| Formula | System | Theory | Remark | Mean static permittivity | Static permittivity along a | Static permittivity along b | Static permittivity along c |
|---|---|---|---|---|---|---|---|
| anatase polymorph of TiO2 doped substitutionally with 1 Ba (for Ti) and interstitially with 2 H per 8 formula units | single-domain Cm phase, lowest-energy configuration sampled, clamped at its stress-free lattice, 0 K, parent anatase axes ordered a ≤ b | r2SCAN+rVV10 with PBEsol's Born charges and ε∞ | this method missed its lab check | 37.1 | 47.3 | 39.6 | 24.3 |